crystal, symmetry, case, method, result
Zn3BeSe4, P-43m, -, r2SCAN+rVV10, total magnetic moment per atom 0.00 Bohr magnetons per atom
ordered Ge0.125Si0.875, "P-43m, cubic", -, r²SCAN, "largest principal value of the r2SCAN BTE lattice thermal conductivity tensor at 300 K 68.61 W/(m·K); κL(isotopically pure)/κL(natural) − 1 (r2SCAN, 300 K) 11.4 %"
CdGa4As4S, "R3m, rhombohedral", -, HSE06, HSE06 BTE lattice thermal conductivity κL in the best-conducting direction at 300 K 20.33 W/(m·K)
ordered Mg0.5Zn0.5Te, "P-4m2, tetragonal", -, r2SCAN+rVV10, cell volume per atom 30.7 Å^3/atom
α-Sr2Cu(BO3)2, -, -, r2SCAN+U, density 4.36 g/cc; energy relative to competing phases -10 meV per atom
Co4InO8, "F-43m, cubic", -, r2SCAN+U, cell volume per atom 10.5 Å^3/atom
Ba2InTaO6, "Fm-3m, cubic", temperature: 300, HSE06, "lattice thermal conductivity along the c axis at 300 K (BTE, HSE06) 5.56 W/(m·K)"
La2Pd2O7, "Fd-3m, cubic", -, r²SCAN, largest principal value of the r2SCAN BTE lattice thermal conductivity tensor at 300 K 8.92 W/(m·K)